Computed values

## NbTiHfN$_{3}$ (#156), (11$\bar{2}$0) surface, 6.2 Å thick film
DFT-HSE06 results
density of states within about 0.2 eV of the Fermi level: 0.261 states/eV per atom

## Ga$_{3}$CuSc$_{2}$ (#156), (11$\bar{2}$0) surface, 8.4 Å thick film
HISS results
work function: 4.31 eV

## Ti2As (Pnma)
DFT (LDA) results
density of states within about 0.4 eV of the Fermi level: 0.860 states/eV per atom

## BiHfSc (#129)
DFT-r2SCAN results
volume: 24.2 Å³/atom